Simulation summary

HSE06 predicts that V_Ga in GaN (gallium nitride) (total magnetization (μB): 1 for q = -2, 0 for q = -3) has a transition level above valence band (-2/-3) of 2.21 eV and a transition level below conduction band (-2/-3) of 1.01 eV.
r2SCAN+rVV10 with HSE06 band edges + a hydrogenic model with r2SCAN's band mass predicts that interstitial Al in γ-InSe (space group R3m) (remark: a lower state may be missing; the guest may have taken a host atom's site) has a transition level above valence band (+1/0) of 1.14 eV and a transition level below conduction band (+1/0) of 0.02 eV.
HSE06 gives V_Hf in monoclinic hafnia (net magnetization 0 μB (q = -2), 1 μB (q = -3), metastable geometry for q = -3) (remark: one charge is never the lowest (negative U)) a transition level above valence band (-2/-3) of 2.36 eV and a transition level below conduction band (-2/-3) of 3.36 eV.
DD-r2SCAN predicts that the Li_Zn–H_i center in InGaZnO4 (IGZO) (space group P2/m) (ordered cation arrangement, net magnetization 1 μB (q = +1), 0 μB (q = 0)) has a transition level above valence band (+1/0) of 0.79 eV and a transition level below conduction band (+1/0) of 3.29 eV.